Computed values

ruthenium(VI) oxide (R-3c) was studied in DFT-r2SCAN, where its average volume per atom equals 10.9 Å^3/atom.